Calculated properties

Calculations on AlGa₂Au₄La (R-3m) with r2SCAN yield a mean Bader charge (La) of 1.65 e, a mean Bader charge (Au) of -1.10 e, a mean Bader charge (Ga) of 0.40 e and a mean Bader charge (Al) of 1.96 e. With r2SCAN, we obtain for Bi₂GaIn₈ (Immm) a mean Bader charge (In) of 0.10 e, a mean Bader charge (Ga) of -0.14 e and a mean Bader charge (Bi) of -0.34 e. With r2SCAN, we obtain for Hf₃Sr₅F₂₂ (P2₁2₁2) a mean Bader charge (Sr) of 1.74 e, a mean Bader charge (Hf) of 2.94 e and a mean Bader charge (F) of -0.80 e. Calculations on AuIrZr₄ (P4/mmm) with r2SCAN yield a mean Bader charge (Zr) of 0.86 e, a mean Bader charge (Ir) of -1.96 e and a mean Bader charge (Au) of -1.49 e.